Computed values

Crystal	Symmetry	Method	Result
RbMoO3(IO3)	Pna21	DFT (r2SCAN)	average volume of rubidium atoms by Bader partitioning 27.7 Å3; average volume of molybdenum atoms by Bader partitioning 9.1 Å3; average volume of iodine atoms by Bader partitioning 15.2 Å3; average volume of oxygen atoms by Bader partitioning 15.8 Å3
LaMg₃Ir₂	C2/m, monoclinic	DFT (r2SCAN)	average volume of lanthanum atoms by Bader partitioning 22.7 Å3; average volume of magnesium atoms by Bader partitioning 7.0 Å3; average volume of iridium atoms by Bader partitioning 40.4 Å3
CaPd₂Sn	R3̄m, rhombohedral	DFT (r2SCAN)	average volume of calcium atoms by Bader partitioning 13.9 Å3; average volume of palladium atoms by Bader partitioning 23.6 Å3; average volume of tin atoms by Bader partitioning 24.0 Å3
KS₂F₉	P1̄, triclinic	r2SCAN+rVV10	average volume of potassium atoms by Bader partitioning 18.4 Å3; average volume of sulfur atoms by Bader partitioning 10.3 Å3; average volume of fluorine atoms by Bader partitioning 14.2 Å3
La₈IrPt₂C	P2/m, monoclinic	DFT (r2SCAN)	average volume of lanthanum atoms by Bader partitioning 31.5 Å3; average volume of iridium atoms by Bader partitioning 40.4 Å3; average volume of platinum atoms by Bader partitioning 38.4 Å3; average volume of carbon atoms by Bader partitioning 20.2 Å3
Li₈Sm₇Ge₁₀	Cmmm, orthorhombic	DFT (r2SCAN)	average volume of lithium atoms by Bader partitioning 3.4 Å3; average volume of samarium atoms by Bader partitioning 20.7 Å3; average volume of germanium atoms by Bader partitioning 32.2 Å3
CrB-type SrGe	-	DFT (r2SCAN)	average volume of strontium atoms by Bader partitioning 21.6 Å3; average volume of germanium atoms by Bader partitioning 36.0 Å3
MnIr3Al4	Pmmm	DFT (r2SCAN)	average volume of manganese atoms by Bader partitioning 15.1 Å3; average volume of iridium atoms by Bader partitioning 24.2 Å3; average volume of aluminum atoms by Bader partitioning 5.0 Å3
Ba₃PuZr₂O₉	P3̄m1, trigonal	r2SCAN+U	average volume of barium atoms by Bader partitioning 23.5 Å3; average volume of plutonium atoms by Bader partitioning 15.3 Å3; average volume of zirconium atoms by Bader partitioning 9.9 Å3; average volume of oxygen atoms by Bader partitioning 14.3 Å3
TlAc₄I₅	C2/m, monoclinic	r2SCAN+rVV10	average volume of thallium atoms by Bader partitioning 48.0 Å3; average volume of actinium atoms by Bader partitioning 30.4 Å3; average volume of iodine atoms by Bader partitioning 52.3 Å3
GdCu2O4	C2/c	DFT (r2SCAN)	average volume of gadolinium atoms by Bader partitioning 13.7 Å3; average volume of copper atoms by Bader partitioning 9.3 Å3; average volume of oxygen atoms by Bader partitioning 11.4 Å3
Sr₂Ca₂Sb₂O	I4/mmm, tetragonal	r2SCAN+rVV10	average volume of strontium atoms by Bader partitioning 20.9 Å3; average volume of calcium atoms by Bader partitioning 13.6 Å3; average volume of antimony atoms by Bader partitioning 52.9 Å3; average volume of oxygen atoms by Bader partitioning 16.9 Å3
Ta4Ir5Al	Pmmm	DFT (r2SCAN)	average volume of tantalum atoms by Bader partitioning 12.6 Å3; average volume of iridium atoms by Bader partitioning 19.8 Å3; average volume of aluminum atoms by Bader partitioning 5.8 Å3
ZrCo₆Ge₆	Immm, orthorhombic	DFT (r2SCAN)	average volume of zirconium atoms by Bader partitioning 13.2 Å3; average volume of cobalt atoms by Bader partitioning 11.3 Å3; average volume of germanium atoms by Bader partitioning 14.5 Å3
CdZnAsBr	R3m, rhombohedral	r2SCAN+rVV10	average volume of cadmium atoms by Bader partitioning 23.1 Å3; average volume of zinc atoms by Bader partitioning 17.6 Å3; average volume of arsenic atoms by Bader partitioning 31.3 Å3; average volume of bromine atoms by Bader partitioning 35.9 Å3
LaCu₁₁Al	C2/m, monoclinic	DFT (r2SCAN)	average volume of lanthanum atoms by Bader partitioning 19.9 Å3; average volume of copper atoms by Bader partitioning 13.6 Å3; average volume of aluminum atoms by Bader partitioning 7.4 Å3
La₂GeS₅	P2₁/c, monoclinic	r2SCAN+rVV10	average volume of lanthanum atoms by Bader partitioning 21.3 Å3; average volume of germanium atoms by Bader partitioning 13.1 Å3; average volume of sulfur atoms by Bader partitioning 29.8 Å3
TlSbBr6	C2/c	r2SCAN+rVV10	average volume of thallium atoms by Bader partitioning 29.8 Å3; average volume of antimony atoms by Bader partitioning 15.1 Å3; average volume of bromine atoms by Bader partitioning 36.0 Å3
Ba2CdCl6	P21/c	r2SCAN+rVV10	average volume of barium atoms by Bader partitioning 25.9 Å3; average volume of cadmium atoms by Bader partitioning 15.5 Å3; average volume of chlorine atoms by Bader partitioning 31.1 Å3
Ba₈BiSb₃Br₄	R3̄m, rhombohedral	r2SCAN+rVV10	average volume of barium atoms by Bader partitioning 31.4 Å3; average volume of bismuth atoms by Bader partitioning 60.5 Å3; average volume of antimony atoms by Bader partitioning 59.0 Å3; average volume of bromine atoms by Bader partitioning 44.9 Å3
C₁₂H₁₀Br₃N₃O₂	P1̄, triclinic	r2SCAN+rVV10	average volume of carbon atoms by Bader partitioning 9.2 Å3; average volume of hydrogen atoms by Bader partitioning 4.2 Å3; average volume of oxygen atoms by Bader partitioning 19.7 Å3; average volume of nitrogen atoms by Bader partitioning 13.2 Å3; average volume of bromine atoms by Bader partitioning 34.7 Å3
CaY₃Au₂	Pmc2₁, orthorhombic	DFT (r2SCAN)	average volume of calcium atoms by Bader partitioning 15.6 Å3; average volume of yttrium atoms by Bader partitioning 19.1 Å3; average volume of gold atoms by Bader partitioning 44.3 Å3
C₁₄H₁₄B₂N₂O₁₂Pt	P1̄, triclinic	r2SCAN+rVV10	average volume of nitrogen atoms by Bader partitioning 13.1 Å3; average volume of hydrogen atoms by Bader partitioning 4.0 Å3; average volume of platinum atoms by Bader partitioning 19.9 Å3; average volume of boron atoms by Bader partitioning 1.9 Å3; average volume of carbon atoms by Bader partitioning 8.7 Å3; average volume of oxygen atoms by Bader partitioning 16.4 Å3
Hf₂MoFe₃	R3̄m, rhombohedral	DFT (r2SCAN)	average volume of hafnium atoms by Bader partitioning 14.6 Å3; average volume of molybdenum atoms by Bader partitioning 18.8 Å3; average volume of iron atoms by Bader partitioning 14.6 Å3
KMo₂O₂Cl₆	C2/m, monoclinic	r2SCAN+U+rVV10	average volume of potassium atoms by Bader partitioning 19.8 Å3; average volume of molybdenum atoms by Bader partitioning 11.3 Å3; average volume of oxygen atoms by Bader partitioning 13.7 Å3; average volume of chlorine atoms by Bader partitioning 28.2 Å3
Ba₂Au₂Sb	C2/m, monoclinic	r2SCAN+rVV10	average volume of barium atoms by Bader partitioning 28.7 Å3; average volume of gold atoms by Bader partitioning 34.1 Å3; average volume of antimony atoms by Bader partitioning 36.0 Å3
CaEuPBr	R3m, rhombohedral	r2SCAN+rVV10	average volume of calcium atoms by Bader partitioning 14.5 Å3; average volume of europium atoms by Bader partitioning 21.4 Å3; average volume of phosphorus atoms by Bader partitioning 36.9 Å3; average volume of bromine atoms by Bader partitioning 37.7 Å3
Ba₂ScAlS₅	Cmc2₁, orthorhombic	r2SCAN+rVV10	average volume of barium atoms by Bader partitioning 25.5 Å3; average volume of scandium atoms by Bader partitioning 10.4 Å3; average volume of aluminum atoms by Bader partitioning 5.4 Å3; average volume of sulfur atoms by Bader partitioning 31.3 Å3
La2YMg	P4mm	DFT (r2SCAN)	average volume of lanthanum atoms by Bader partitioning 36.2 Å3; average volume of yttrium atoms by Bader partitioning 29.5 Å3; average volume of magnesium atoms by Bader partitioning 31.8 Å3
ScPSe₄	C2/m, monoclinic	r2SCAN+rVV10	average volume of scandium atoms by Bader partitioning 10.9 Å3; average volume of phosphorus atoms by Bader partitioning 14.8 Å3; average volume of selenium atoms by Bader partitioning 32.2 Å3
Sr4Mn3Ge3O15	P63/m	r2SCAN+U	average volume of strontium atoms by Bader partitioning 17.1 Å3; average volume of manganese atoms by Bader partitioning 7.5 Å3; average volume of germanium atoms by Bader partitioning 7.8 Å3; average volume of oxygen atoms by Bader partitioning 14.6 Å3
Zr₂CoRu₅B₂	P4/mbm, tetragonal	DFT (r2SCAN)	average volume of zirconium atoms by Bader partitioning 12.1 Å3; average volume of cobalt atoms by Bader partitioning 11.6 Å3; average volume of ruthenium atoms by Bader partitioning 16.1 Å3; average volume of boron atoms by Bader partitioning 7.7 Å3